crystal & symmetry & theory & result \\
\hline
Rb8At3Br4 & C2/m & r2SCAN+rVV10 & At 6p partial density of states at the Fermi level per eV per At atom 0.018; Br 4p partial density of states at the Fermi level per eV per Br atom 0.009 \\
La6Mg2CO & Fm-3m & r²SCAN & La 5d partial density of states at the Fermi level per eV per La atom 1.15; La 4f partial density of states at the Fermi level per eV per La atom 0.078; C 2p partial density of states at the Fermi level per eV per C atom 0.11; O 2p partial density of states at the Fermi level per eV per O atom 0.024 \\
La$_{3}$Cu$_{4}$Sb$_{4}$O$_{2}$ & I4/mmm & r²SCAN & La 5d partial density of states at the Fermi level per eV per La atom 0.12; La 4f partial density of states at the Fermi level per eV per La atom 0.067; Cu 3d partial density of states at the Fermi level per eV per Cu atom 0.12; Sb 5s partial density of states at the Fermi level per eV per Sb atom 0.014; Sb 5p partial density of states at the Fermi level per eV per Sb atom 0.43; O 2p partial density of states at the Fermi level per eV per O atom 0.023 \\
Y6CO2N2 & C2/m & r²SCAN & Y 4d partial density of states at the Fermi level per eV per Y atom 0.40; C 2p partial density of states at the Fermi level per eV per C atom 0.055; O 2p partial density of states at the Fermi level per eV per O atom 0.029; N 2p partial density of states at the Fermi level per eV per N atom 0.050 \\
NiV$_{2}$S$_{4}$ & C2/m & r²SCAN & Ni 3d partial density of states at the Fermi level per eV per Ni atom 0.24; V 3d partial density of states at the Fermi level per eV per V atom 0.49; S 3p partial density of states at the Fermi level per eV per S atom 0.057 \\
Ce$_{2}$Ru$_{2}$Pb & Cmmm & r²SCAN & Ce 5d partial density of states at the Fermi level per eV per Ce atom 0.47; Ce 4f partial density of states at the Fermi level per eV per Ce atom 0.66; Ru 4d partial density of states at the Fermi level per eV per Ru atom 0.24; Pb 6s partial density of states at the Fermi level per eV per Pb atom 0.007; Pb 6p partial density of states at the Fermi level per eV per Pb atom 0.41 \\
ScNiRhSi$_{3}$ & I4/mmm & r²SCAN & Sc 3d partial density of states at the Fermi level per eV per Sc atom 0.71; Ni 3d partial density of states at the Fermi level per eV per Ni atom 0.21; Rh 4d partial density of states at the Fermi level per eV per Rh atom 0.28; Si 3p partial density of states at the Fermi level per eV per Si atom 0.19 \\
ThNi$_{2}$Ge$_{2}$ & I4/mmm & r²SCAN & Th 6d partial density of states at the Fermi level per eV per Th atom 0.51; Th 5f partial density of states at the Fermi level per eV per Th atom 0.22; Ni 3d partial density of states at the Fermi level per eV per Ni atom 0.55; Ge 4s partial density of states at the Fermi level per eV per Ge atom 0.034; Ge 4p partial density of states at the Fermi level per eV per Ge atom 0.23 \\
YScAg$_{4}$ & P4/mmm & r²SCAN & Y 4d partial density of states at the Fermi level per eV per Y atom 0.63; Sc 3d partial density of states at the Fermi level per eV per Sc atom 0.70; Ag 4d partial density of states at the Fermi level per eV per Ag atom 0.024 \\
Ca2Co2AlC & Immm & r²SCAN & Ca 3d partial density of states at the Fermi level per eV per Ca atom 0.18; Co 3d partial density of states at the Fermi level per eV per Co atom 0.69; Al 3p partial density of states at the Fermi level per eV per Al atom 0.50; C 2p partial density of states at the Fermi level per eV per C atom 0.27 \\
bcc Cr & - & r²SCAN & Cr 3d partial density of states at the Fermi level per eV per Cr atom 0.071 \\
CuAu$_{4}$Zn$_{4}$ & I4/mmm & r²SCAN & Cu 3d partial density of states at the Fermi level per eV per Cu atom 0.080; Au 5d partial density of states at the Fermi level per eV per Au atom 0.066; Zn 3d partial density of states at the Fermi level per eV per Zn atom 0.005 \\